Simulation summary

## orthorhombic ordered Ge0.5Si0.5O2 [Cmmm], +3% axial strain along [100] at fixed cross-section
r²SCAN results
mean NN distance: 1.826 Å
shortest Si–neighbor distance in the first coordination shell: 1.790 Å
first-shell Si bond distance (max.): 1.858 Å

## trigonal TaWSe2Te2 [P3m1]
GGA-PBE results
remark: doubtful
near-Fermi-level density of states (DOS, window half-width ≈ 0.4 eV): 0.463 states/eV per atom